DFT results

HSE06 hybrid DFT gives CrZrNbN3 (I4mm) (remark: doubtful: it includes the strain energy of another functional's geometry) a formation energy from the elements of -1.12 eV per atom.
r2SCAN meta-GGA gives ordered CuAl0.5Ga0.5Se2 (I-4) a formation energy from the elements of -0.67 eV per atom.
OFR2 predicts that HfMo2Se8 (P-3m1) (remark: doubtful: it includes the strain energy of another functional's geometry) has a formation energy from the elements of -0.31 eV per atom.
PET-OMAD-S (machine-learned potential) predicts that Sc3CP (Cmcm) has a formation energy from the elements of -0.98 eV per atom.
HSE06 hybrid DFT gives FeIrMnGa (F-43m) a formation energy from the elements of -0.35 eV per atom.
PET-MAD-S 1.6 (machine-learned potential) gives ordered Sn0.25Ge0.75Te (Pmmm) a formation energy from the elements of -0.07 eV per atom.
DFT (PBEsol) gives HgPbSe2 (P-4m2) a formation energy from the elements of -0.22 eV per atom.
RPA@r2SCAN predicts that YC (P63/mmc) has a formation energy from the elements of 0.14 eV per atom.
r2SCAN meta-GGA predicts that Al4N2PSb (Amm2) has a formation energy from the elements of -0.60 eV per atom.
r2SCAN+SOC gives ordered SrAuIn0.5Ga2.5 (C2) a formation energy from the elements of -0.59 eV per atom.
BEEF-vdW gives A15 V3Au (Pm-3n) a formation energy from the elements of 0.02 eV per atom.
GAM predicts that ScGa2 (Cmcm) (remark: doubtful: it relaxed to a cell whose proportions differ from the given one's by over 8%) has a formation energy from the elements of -0.52 eV per atom.
PET-OMat-S (machine-learned potential) gives MgTaCoAu (P4mm) a formation energy from the elements of -0.19 eV per atom.
MACE-MPA-0 (machine-learned potential) gives Y2Sc2InN5 (C2/m) a formation energy from the elements of -1.40 eV per atom.
PET-OMat-S (machine-learned potential) predicts that Fe2Pt2PdNi2 (C2/m) has a formation energy from the elements of -0.13 eV per atom.
r2SCAN meta-GGA gives TaIrGe (P-42m) a formation energy from the elements of -0.45 eV per atom.
r2SCAN+D3(BJ) gives Ti2Br5Cl (Amm2) a formation energy from the elements of -1.69 eV per atom.
DFT (PBEsol) predicts that Na2ScSbS4 (P2/m) has a formation energy from the elements of -1.23 eV per atom.
r2SCAN meta-GGA gives SrCu2AsF8 (P-1) a formation energy from the elements of -2.35 eV per atom.
HSE06 hybrid DFT predicts that AgPdNiGa (Pmmm) (remark: doubtful: it includes the strain energy of another functional's geometry) has a formation energy from the elements of -0.28 eV per atom.
DFT (PBEsol) gives GaAlO3 (P2/m) a formation energy from the elements of -2.40 eV per atom.
AM05 predicts that Ca2SbI (P3m1) has a formation energy from the elements of -1.24 eV per atom.
PBEsol+D3(BJ) gives BiGaO2S (P4mm) a formation energy from the elements of -1.35 eV per atom.
SevenNet-l3i5 (machine-learned potential) predicts that TiPtO4 (Imm2) has a formation energy from the elements of -1.73 eV per atom.
SCAN+rVV10 predicts that ordered PbHgS0.5Se1.5 (Cm) (remark: doubtful: it relaxed to a cell whose proportions differ from the given one's by over 8%) has a formation energy from the elements of -0.33 eV per atom.
DFT (PBEsol) gives Mg2GdCu (I4/mmm) a formation energy from the elements of 0.07 eV per atom.
r2SCAN meta-GGA predicts that SrAu2S2 (P-3m1) has a formation energy from the elements of -0.81 eV per atom.
HSE06 hybrid DFT gives SnBr2 (P42/mnm) (remark: doubtful: it includes the strain energy of another functional's geometry) a formation energy from the elements of -0.83 eV per atom. Experimentally, SnBr2 (Pnma) has a formation enthalpy of -259 kJ/mol.
WC gives YInN2 (C2/m) (remark: doubtful: it includes the strain energy of another functional's geometry) a formation energy from the elements of -1.06 eV per atom.
r2SCAN+D3(BJ) predicts that C4H3FeO4P (Cc) has a formation energy from the elements of -0.56 eV per atom.
rev-vdW-DF2 gives GeBi2Sb2Te7 (P-3m1) a formation energy from the elements of -0.17 eV per atom.
DFT-LDA predicts that VSnPtSe6 (Cm) (spins ferromagnetic) (remark: doubtful: it includes the strain energy of another functional's geometry) has a formation energy from the elements of -0.36 eV per atom.